Simulation summary

When the gas-phase protolysis Pt(CH3)3Cp + HI → Pt(CH3)3I + CpH is calculated with ωB97X-D3(BJ), the activation entropy at 298 K and 1 bar (from separated reactants, singlet path) is -160.8 J/(mol K) and the zero-point contribution to the activation enthalpy (from separated reactants, singlet path) is 3.3 kJ/mol.
When the gas-phase dissociation B(SMe)3⁺ → B(SMe)2 + SMe⁺ (rearranged) is calculated with ωB97M-V//ωB97X-D3(BJ) (remark: not checked against measurements), the dissociation energy at 0 K is 3.46 eV.
We ran DFT (PBEsol) on the band of the Si-O stretch of OH bonded to Si (mixed with the motion of the slab's own bonds; bend of OH bonded to Si; 2 modes per cell) at the reacting site after the step O-H* + HfCl4 → O-HfCl3* + HCl on Si$_{0.5}$Ge$_{0.5}$(100) with OH on the Si atom and H on the Ge atom of every dimer, alternating sides along the row (lateral cell size 1.2 nm²) (remark: not checked against measurements; one random arrangement of the alloy; the product may have lower forms; rough, from few k-points) and found that its infrared intensity (per cell, summed over both in-plane directions) is 90 km/mol.
When an O atom (neighbours Ga at 1.99 Å (which has 5 O), In at 2.15 Å (5 O), In at 2.18 Å (6 O), In at 2.45 Å (5 O); 2.8 Å from the defect) at an O vacancy (charge +2; the missing O was bonded to 3 In; nearest metals In at 2.7 Å, In at 2.7 Å, Ga at 2.8 Å, In at 2.9 Å and In at 3.2 Å) in amorphous In-Ga oxide (In:Ga = 1:1) is calculated with LAK with a full core hole on r²SCAN geometries (remark: such values missed their lab check; a learned potential made the glass), the shift of the onset of the O K-edge absorption (relative to the same atom without the defect) is -0.12 eV and the shift of the centroid of the O K-edge absorption (relative to the same atom without the defect) is -0.15 eV.
We ran PW6B95-D3(BJ)//ωB97X-D3(BJ) on the oxidative addition RhCl(PF3)(g) + SiHCl3(g) → RhH(SiCl3)Cl(PF3)(g) (remark: the same calculation in ωB97M-V missed its lab check on activation energies) and found that its transition-state enthalpy at 298 K (relative to the separated reactants, triplet path, step 2 of 2) is 38.8 kJ/mol.
We ran ωB97M-V//ωB97X-D3(BJ) on the gas-phase reaction SiCl$_{3}$I + HI → SiCl$_{2}$I$_{2}$ + HCl (remark: this method missed its lab check on activation energies) and found that its activation enthalpy at 298 K (from separated reactants, singlet path) is 179.7 kJ/mol.
We ran r2SCAN meta-GGA on F_i in low-density a-InGaZnO$_{4}$ (ρ = 5.24 g/cm³) (q = -1, In–F–In bridging fluoride, bond lengths 2.16 and 2.18 Å) (remark: a learned potential made the glass) and found that its highest harmonic wavenumber of the defect's atoms, with the host held is 353 cm-1 and its Bader charge of that F is -0.80 e.
We ran harmonic transition-state theory on RPBE//rev-vdW-DF2 on Ir(acac)3* → Ir(acac)2* + acac* on CO-modified Ir(111) (CO coverage 3.7 nm⁻²) (1.61 nm² cell, acac: acetylacetonate) (remark: DFT didn't follow the whole path; may be too fast, as any rise to the separated fragments isn't counted; the reactant is unbound in this method, so this means little) and found that its log10 of the forward rate constant in s⁻¹ (200 °C) is -2.4, its log10 of the forward rate constant in s⁻¹ (300 °C) is 0.3 and its log10 of the forward rate constant in s⁻¹ (400 °C) is 2.3.